compound, case, method, remark, Fermi level above the 4H-SiC VBM at which charge states 0 and -1 have equal formation energy [eV]
B_C near the interface of SiO₂ with the polar (0001) and (000-1) faces of 4H-SiC, "1.3 Å into the 4H-SiC from interface 1, the Si face, (0001), of 4H-SiC against SiO2", HISS, one site in one model; the same calculation in HSE06 missed its lab check, 0.91